First-principles data

formula, symmetry, measured, theory, B0 [GPa]
Y2MnCo3, R-3m, -, PET-OMat-S (machine-learned potential), 102
Ru6Nb2Ta3Ti, No. 99, -, r2SCAN, 244
Pt2BaSi, No. 194, -, r2SCAN, 88
PbS, No. 139, "PbS (galena, Fm-3m): bulk modulus 59.3 GPa (single crystal, 298 K, from single-crystal elastic constants)", rev-vdW-DF2, 57
MgGe2, No. 139, -, LDA, 59
Hf2SnV2Se10, P-3m1, -, LDA, 41
FeCaSrBaO6, No. 216, -, PBEsol, 123
MnFe3B4, C2/m, -, MACE-MPA-0 (machine-learned potential), 218
Ni9Fe2Cr, No. 123, -, PBEsol, 227
B3Al5As3Sb5, No. 160, -, PBEsol, 68
CdMg2Se2Te, No. 36, -, PET-MAD-S 1.6 (machine-learned potential), 44
AgSr2LiP2, No. 187, -, r2SCAN, 55